Simulation summary

1. MgSeO (R3, #146): MACE-MPA-0 (machine-learned potential) lowest optical phonon frequency at Γ (imaginary shown as negative) 47.16 cm^-1
2. fcc nickel: optB86b-vdW bulk elastic modulus 211 GPa [experiment: bulk modulus = 186 GPa (300 K)]